With r2SCAN+rVV10, we obtain for the reaction C3H7* → H* + C3H6(g) (β-hydride elimination; the group's β H atom goes to the Si atom that bore the alkyl) at the two atoms of one dimer (Si-C3H7 and Si-H) on otherwise H-passivated Si(001)-(2 × 1) surface (cell area 2.36 nm²) a new H-Si bond length in the product of 1.49 Å.